DFT results

formula; symmetry; system; method; remark; result
wurtzite AlN containing 4.17 at.% erbium relative to total cations; -; fully relaxed, one Al46Er2N48 SQS, uniform switching through the layered hexagonal (P6_3/mmc) structure; LDA; "the same calculation in r2SCAN+rVV10 missed its lab check; real films switch at far lower fields"; "intrinsic coercive field from the path's steepest slope (forward) 26.6 MV/cm; intrinsic coercive field from the path's steepest slope (backward) 26.6 MV/cm"
amorphous SiO2 with 1.4 free OH per nm²; -; etch step (*O)3SiF + HCl(g) → (*O)2SiClF + *OH (HCl breaking the Si-O back bond), at the Si that starts bonded to F at 1.58, O at 1.62, O at 1.64 and O at 1.66 Å, whose 1.66 Å bond breaks, 1.45 nm² cell; rev-vdW-DF2//r2SCAN+rVV10; "not checked against measurements; one patch of a glass that a learned potential made; one site of one small amorphous model; the surface is metastable, as it has a lower form"; "adsorption energy before reaction (negative if bound) -0.30 eV; reaction energy (from the separated reactants to the product) -0.93 eV; reaction energy (from the separated reactants to the product, at the best site found) -1.07 eV"
reaction N2* → 2 N* on N/Ti-terminated TiN(100); -; -; RPBE//rev-vdW-DF2; a much lower path may exist; "activation barrier from the adsorbed reactant 4.03 eV; energy of the transition state relative to the gas-phase reactant 3.93 eV"
SiH2F2(a) → SiH2F(a) + F(a) on the (110) face of CsCl-prototype RuSi terminated by both Ru and Si; -; -; rev-vdW-DF2; not checked against measurements; reaction energy (each species adsorbed separately) 0.75 eV
amorphous Ga-Zn oxide (Ga:Zn = 1:2); -; "Zn atom (neighbours O at 1.90, 1.95, 2.11 and 2.36 Å; H at 1.62 Å; nearest metal Zn at 2.83 Å; 1.62 Å from the defect) at interstitial H (charge 0; as H on metal; nearest metals Zn at 1.6 Å, Zn at 1.7 Å, Ga at 2.6 Å, Zn at 2.7 Å and Zn at 2.9 Å)"; r²SCAN; "a learned potential made the glass; the structure isn't a minimum in HSE06; this form is never the stable one in HSE06"; "net s spin on the atom (in its PAW sphere) 0.006 electrons; net p spin on the atom (in its PAW sphere) 0.010 electrons; net d spin on the atom (in its PAW sphere) 0.049 electrons"
4H-SiC; P63mc; F on C's site, 4H polytype, charge +3, on the C site with 4 Si at 1.88 to 1.90 Å, atom: F with 4 Si at 1.88 to 2.33 Å, part of the defect; r2SCAN ΔSCF; such values missed their lab check, which had only other elements; "core-level F 1s binding-energy shift (relative to F on C's site at charge +1) 0.82 eV; initial-state part of the F 1s shift (relative to F on C's site at charge +1) 1.31 eV; final-state (screening) part of the F 1s shift (relative to F on C's site at charge +1) -0.49 eV"
alpha-aluminum(III) oxide; -; substitutional arsenic impurity at the oxygen site (AsO), charge state -1, free-carrier scattering neglected, defect concentration 1 × 10²⁰ cm⁻³, directionally averaged; HSE06 (partly with r2SCAN force constants) + T-matrix and Boltzmann transport; "the same calculation in r2SCAN missed its lab check on dopants that give free carriers; the defect's scattering is probably a little low"; "lattice thermal conductivity at 300 K (free paths limited by boundaries to 20 nm) 9.47 W/(m K); lattice thermal conductivity at 300 K (free paths limited by boundaries to 100 nm) 13.9 W/(m K); lattice thermal conductivity at 300 K (free paths limited by boundaries to 1000 nm) 19.7 W/(m K)"
wurtzite GaN containing 8.33 at.% gadolinium relative to total cations; -; (0001) film biaxially strained by +2%, one Ga44Gd4N48 SQS, P reversal in 48 f.u., lowest path found, path unconstrained; LDA; not checked against measurements; switching barrier 91.3 meV per formula unit
interstitial H in amorphous In-Zn oxide (In:Zn = 1:5); -; mean over sites; HISS; "a learned potential made the glass; leaves out levels buried in the valence band, so may be too shallow"; filled Kohn-Sham level of H relative to the conduction band minimum (charge -1) -2.43 eV
electron-attachment-induced PF3 loss from gas-phase W(PF3)3 giving W(PF3)2⁻; -; -; r2SCAN-D4//ωB97X-D3(BJ); not checked against measurements; thermochemical threshold energy at 0 K 0.88 eV
Ti-doped monoclinic ZrO2 (P21/c) with 6.25% of cation sites substituted; -; lattice-matched to the polar phase's (001) plane under -3% biaxial strain, own minimum-energy orientation, cation disorder from a single Zr30Ti2O64 SQS; r2SCAN+rVV10; -; "effective coordination number of Ti 5.8; mean bond length of Ti 1.990 Å; effective coordination number of Zr 6.6; mean bond length of Zr 2.113 Å; effective coordination number of O 3.3; mean bond length of O 2.104 Å"
Cu2O(100) slab with 5.6 bridge-bonded OH per nm² (native Cu oxide model); -; "reaction C4H9S* → C4H8 + SH* at a full inhibitor layer of butanethiol (bound by BuSH + OH* → C4H9S* + H2O; 5.6 per nm²), 1.43 nm² supercell"; r2SCAN+rVV10; this method missed its lab check on layers' densities and losses; "activation barrier 2.48 eV; reaction energy (to the adsorbed products) 1.03 eV; reaction energy (to the separated products) 1.50 eV; desorption energy of the gaseous product 0.47 eV"
Mo native oxide, modeled as a-MoO3 with 4.1 OH/nm²; -; "reaction O-H* + HfCl4 → O-HfCl3* + HCl at a full inhibitor layer of (dimethylamino)trimethylsilane (bound by SiMe3(NMe2) + H* → SiC3H9* + C2H7N; 2.7 per nm²), supercell area 1.46 nm², p_gas = 10 Pa"; transition-state theory on ωB97M-V//r2SCAN+rVV10; "not checked against measurements; a surface atom is drawn up, over an unknown barrier; from a constrained structure, not a true saddle; one patch of a glass that a learned potential made; the products lie above the transition state; with estimated vibrations"; "Arrhenius activation energy of the reaction from the adsorbed state (250 °C) 0.62 eV; log10 of the rate constant of the reaction from the adsorbed state in s⁻¹ (250 °C) 7.1; log10 of the reaction probability per collision (250 °C) -1.5"
cubic WN (tungsten mononitride); Pm-3m, no. 221; substitutional gold impurity at the tungsten site (AuW); optB86b-vdW on r2SCAN geometries; not checked against measurements; solution energy (against bulk Au and bulk W) 5.10 eV
gas-phase reaction Pt(PMe3)4 → Pt(PMe3)3 + PMe3; -; -; a collision-limit estimate on PBE0-D3(BJ); not checked against measurements; "log10 of an upper bound on the high-pressure rate constant in s⁻¹ (200 °C) 8.2; log10 of an upper bound on the high-pressure rate constant in s⁻¹ (300 °C) 10.4; log10 of an upper bound on the high-pressure rate constant in s⁻¹ (400 °C) 11.9"
amorphous Ga2O3; -; "Ga atom (with a share of the trapped electrons; neighbours O at 1.92, 2.04 and 2.27 Å; nearest metal Ga at 2.49 Å; 4.92 Å from the defect) at interstitial H (charge -1; as a hydroxyl; nearest metals Ga at 2.3 Å, Ga at 2.5 Å, Ga at 2.6 Å, Ga at 2.9 Å and Ga at 3.2 Å)"; HSE06 ΔSCF on r2SCAN geometries; "not checked against measurements; a learned potential made the glass; metals trap two of the electrons, and in HSE06 such forms are almost never as stable as charge +1; includes a lasting rearrangement of the glass; without the cell's charged background, about 0.2 eV higher per unit of positive charge"; core-level Ga 2p binding-energy shift (relative to its element's mean in the defect-free film) -1.04 eV
Al2La; Fd-3m; Al vacancy; PBEsol + transition-state theory with r2SCAN vibrations; the same calculation in r2SCAN missed its lab check on diffusion in compounds; log10 of the defect's own diffusion coefficient in cm²/s at 300 °C -9.5
clean (111) surface of copper in comparison with amorphous HfO2 bearing 6.7 OH per square nanometer; -; "initial uptake of (cyclopentadienyl)tris(dimethylamido)hafnium after the inhibitor pyridine (100 Pa; a full layer wherever it stays), 10 Pa precursor partial pressure"; transition-state theory on rev-vdW-DF2//r2SCAN+rVV10 (no better than guessing on published processes); "this method missed its lab check on sticking probabilities; first steps on ideal surfaces, not a film's selectivity; one patch of a glass that a learned potential made; this approach missed its lab check on selectivity; uptake on Cu(111) is rough"; "log10 of the uptake rate on Cu(111) over that on HfO2 (150 °C) -1.6; log10 of the uptake rate on Cu(111) over that on HfO2 (250 °C) -2.5; log10 of the uptake rate on Cu(111) over that on HfO2 (350 °C) -2.8"
crystalline Si3Ge (P-4m2) with 7.5×10²⁰ cm⁻³ of B impurities at 2.08% Si-site occupancy; -; ordered alloy, periodic array of neutral dopants, site beside 4 Si, at the undoped r2SCAN lattice, site symmetry -42m, no spin-orbit coupling; TASK on r2SCAN geometries; "not checked against measurements; another form is close in energy, and other methods may prefer it"; "shift of the valence band edge on doping (aligned at the host's cores) 0.088 eV; spectral weight kept by the valence band edge 99 %; share of the valence band edge on B 1.9 %; shift of the conduction band edge on doping (aligned at the host's cores) 0.033 eV; spectral weight kept by the conduction band edge 99 %; share of the conduction band edge on B 0.0 %"
180° (010) wall between ferroelectric domains of Pca21 orthorhombic HfO2; -; under a biaxial strain of +2% in the two directions perpendicular to the polar axis, with the tetragonal pattern kept and the polar layers in register; r²SCAN; not checked against measurements; "wall energy 227.3 mJ/m²; barrier for the whole wall to move one step (with oxygen staying in its cation tetrahedron) 149.3 mJ/m²; change in polarization across the wall (with oxygen staying in its cation tetrahedron) 87.5 μC/cm²"
Al single atom + V_S(top) in free-standing 1T-SnS2 monolayer; -; transition-state structure for through-plane migration across the sheet; r2SCAN+rVV10; the highest hop lies on one face, not in the crossing; "height above the sheet's mid-plane 2.48 Å; Bader charge of Al 1.05 e; shortest Al-S distance 2.37 Å; shortest Al-Sn distance 2.89 Å; deformation energy of the sheet 0.54 eV"
hexagonal TiB2 (titanium diboride); P6/mmm, no. 191; molybdenum diffusing by the vacancy mechanism, on the Ti sublattice, in a pair with one Ti vacancy; r²SCAN; -; "Bader charge of Mo (in the lowest state) 1.05 e; magnetic moment of Mo (in the lowest state) 0.0 μB; relaxation volume (in the lowest state) -2.2 Å³; shortest Mo-B distance (in the lowest state) 2.37 Å; shortest Mo-Ti distance (in the lowest state) 3.01 Å"
gaseous TaCl2Br3; -; name: tribromodichlorotantalum; ωB97X-D3(BJ); -; "zero-point energy 0.146 eV; lowest harmonic wavenumber 41 cm-1; highest harmonic wavenumber 417 cm-1"
amorphous Si2N2O surface terminated with 1.7 NH2, 3.4 OH and 3.4 NH groups per nm²; -; "reaction PH2(tBu) → C4H10P* + H* (by P-H scission, with the H going to the surface's N or O, opening one of the surface's Si-N bonds; PH2(tBu) = (tert-butyl)phosphine), supercell area 1.18 nm², p_gas = 10 Pa"; transition-state theory on rev-vdW-DF2//r2SCAN+rVV10; "this method missed its lab check on sticking probabilities; its edge-sharing tetrahedra may be unusually reactive; one patch of a glass that a learned potential made; the product can fall back, so it assumes a further step that takes 1 s; the slab has a lower form"; "log10 of the net rate per site in s⁻¹, ignoring competing reactions (150 °C) -17.6; log10 of the net rate per site in s⁻¹, ignoring competing reactions (250 °C) -14.3; log10 of the net rate per site in s⁻¹, ignoring competing reactions (350 °C) -12.3; log10 of the net rate per site in s⁻¹, ignoring competing reactions (450 °C) -12.1"